Simulation summary

Calculations on an ultrathin sheet of PbTiSe2Te2 with DFT-PBEsol yield an energy of formation of -0.43 eV/atom.

With DFT-PBEsol, we obtain for tetragonal Nb2EuO6 (P4/mmm) a lattice constant a of 3.918 Å, a lattice constant c of 7.924 Å, a density of 5.922 g/cm³ and a mean distance to the nearest neighbour of 2.038 Å.

Calculations on a sheet of W2S3Se with PW91 yield a hole mass (harmonic mean over directions) of 0.432 m_e.

Calculations on wurtzite GaN (P63mc) (-1% biaxial strain in the (0001) plane) with AM05 yield a mean electron mass of 0.17 m_e. In the lab, unstrained GaN (wurtzite, P63mc) shows an electron mass of 0.2 m_e (at band edge).